* amorphous alumina with a Zn₃Ni overlayer: r2SCAN (remark: a learned potential made the glass; this method failed a lab check: effective work function on HfO₂) gate electrode EWF 3.707 eV
* amorphous alumina with a crystalline Hf₃WC₄ overlayer, with 2 O/nm² at the interface: r2SCAN (remark: a learned potential made the glass; this method failed its lab check) gate electrode EWF 4.859 eV
* amorphous hafnium silicate with a largely disordered AlPb overlayer: r2SCAN (remark: a learned potential made the glass; this method failed its lab check) gate electrode EWF 3.776 eV
* amorphous alumina with a crystalline Hf₃NbC₄ overlayer, with 4.5 O/nm² at the interface: r2SCAN (remark: a learned potential made the glass; this method failed its lab check) gate electrode EWF 3.823 eV
* amorphous hafnium silicate with a LaTi overlayer: r2SCAN (remark: a learned potential made the glass; this method failed a lab check: effective work function on HfO₂) gate electrode EWF 3.658 eV
* amorphous hafnium oxide with an InTi overlayer: r2SCAN (remark: a learned potential made the glass; this method failed a lab check: effective work function on HfO₂) gate electrode EWF 3.721 eV
* amorphous hafnium silicate with a lanthanum overlayer: r2SCAN (remark: a learned potential made the glass; this method failed a lab check: effective work function on HfO₂) gate electrode EWF 3.731 eV
* amorphous hafnium silicate with an Ir₃Zn overlayer: r2SCAN (remark: a learned potential made the glass; this method failed a lab check: effective work function on HfO₂) gate electrode EWF 4.720 eV
* amorphous silica with an iron palladium overlayer: r2SCAN (remark: a learned potential made the glass) gate electrode EWF 4.475 eV, metal work function after separation from the dielectric 4.604 eV, work per unit area to separate the interface without relaxation 0.540 J/m^2
* crystalline TaWC2 on amorphous ZrO2 with 7 O/nm² between them: r2SCAN (remark: a learned potential made the glass; this method failed its lab check) gate electrode EWF 4.029 eV
* amorphous hafnium silicate with a crystalline Hf₃ZrN₄ overlayer: r2SCAN (remark: a learned potential made the glass; this method failed its lab check) gate electrode EWF 5.615 eV
* amorphous hafnium oxide with a Pt₃Ta overlayer: r2SCAN (remark: a learned potential made the glass; this method failed a lab check: effective work function on HfO₂) gate electrode EWF 4.534 eV
* crystalline Ta3Zr on amorphous HfO2 with 2 O/nm² between them: r2SCAN (remark: a learned potential made the glass; this method failed its lab check) gate electrode EWF 3.678 eV
* Lu3Hf on amorphous ZrO2: r2SCAN (remark: a learned potential made the glass; this method failed a lab check: effective work function on HfO₂) gate electrode EWF 3.581 eV
* PbTa on amorphous Al2O3: r2SCAN (remark: a learned potential made the glass; this method failed a lab check: effective work function on HfO₂) gate electrode EWF 4.323 eV
* amorphous hafnium silicate with a crystalline Zr₃Nb overlayer: r2SCAN (remark: a learned potential made the glass; this method failed its lab check) gate electrode EWF 4.022 eV
* amorphous alumina with a crystalline Ti₃YC₄ overlayer, with 7 O/nm² at the interface: r2SCAN (remark: a learned potential made the glass; this method failed its lab check) gate electrode EWF 4.195 eV
* amorphous alumina with a crystalline NbTiC₂ overlayer, with 7 O/nm² at the interface: r2SCAN (remark: a learned potential made the glass; this method failed its lab check) gate electrode EWF 4.372 eV
* amorphous zirconia with an AlIr overlayer: r2SCAN (remark: a learned potential made the glass; this method failed a lab check: effective work function on HfO₂) gate electrode EWF 4.093 eV
* amorphous alumina with a largely disordered Y₃Mo overlayer: r2SCAN (remark: a learned potential made the glass; this method failed its lab check) gate electrode EWF 3.059 eV
* amorphous hafnium silicate with a crystalline W₃TiN₄ overlayer, with 7 O/nm² at the interface: r2SCAN (remark: a learned potential made the glass; this method failed its lab check) gate electrode EWF 5.823 eV
* Zn3Fe on amorphous HfO2: r2SCAN (remark: a learned potential made the glass; this method failed a lab check: effective work function on HfO₂) gate electrode EWF 3.821 eV
* amorphous hafnium oxide with a crystalline W₃TaC₄ overlayer, with 7 O/nm² at the interface: r2SCAN (remark: a learned potential made the glass; this method failed its lab check) gate electrode EWF 4.350 eV
* amorphous zirconia with a crystalline WZr overlayer, with 2 O/nm² at the interface: r2SCAN (remark: a learned potential made the glass; this method failed its lab check) gate electrode EWF 3.875 eV
* amorphous zirconia with a crystalline TaW overlayer, with 2 O/nm² at the interface: r2SCAN (remark: a learned potential made the glass; this method failed its lab check) gate electrode EWF 3.784 eV
* amorphous alumina with a crystalline W₃NbC₄ overlayer, with 7 O/nm² at the interface: r2SCAN (remark: a learned potential made the glass; this method failed its lab check) gate electrode EWF 4.978 eV
* amorphous zirconia with a Pt₃Re overlayer: r2SCAN (remark: a learned potential made the glass; this method failed a lab check: effective work function on HfO₂) gate electrode EWF 4.857 eV
* amorphous hafnium oxide with a crystalline NbZrC₂ overlayer, with 2 O/nm² at the interface: r2SCAN (remark: a learned potential made the glass; this method failed its lab check) gate electrode EWF 5.292 eV
* amorphous zirconia with a crystalline MgW overlayer: r2SCAN (remark: a learned potential made the glass; this method failed its lab check) gate electrode EWF 3.452 eV
* amorphous hafnium oxide with a Zr₃Co overlayer: r2SCAN (remark: a learned potential made the glass; this method failed a lab check: effective work function on HfO₂) gate electrode EWF 3.508 eV
* amorphous alumina with a CuPt overlayer: r2SCAN (remark: a learned potential made the glass; this method failed a lab check: effective work function on HfO₂) gate electrode EWF 4.931 eV
* amorphous alumina with an AlHf overlayer: r2SCAN (remark: a learned potential made the glass; this method failed a lab check: effective work function on HfO₂) gate electrode EWF 3.749 eV